At the ωB97M-V/SMD//B3LYP-D4 with no outer waters level, the aqueous conversion of [Al(C4H5O6)(H2O)4]²⁺ (octahedral, singlet, ligand bound by 1 alcohol OH and 1 carboxyl O, protonated at alcohol O, carboxyl O and coordinated alcohol O) to [Al(C4H5O6)(H2O)5]²⁺ (octahedral, singlet, ligand bound by 1 carboxyl O, protonated at alcohol O ×2 and carboxyl O) (balanced by liquid water; ligand, in any protonation state: L-tartrate) (remark: not checked against measurements) shows a ΔG°(25 °C) of -1.3 kJ/mol.
At the r2SCAN-D4/SMD//B3LYP-D4 with no outer waters level, the aqueous conversion of [Mn(OH)2(H2O)3] (distorted trigonal bipyramidal, sextet) to [Mn(OH)2(H2O)] (trigonal planar, sextet) (balanced by liquid water) (remark: not checked against measurements) shows a ΔG°(25 °C) of 21.7 kJ/mol.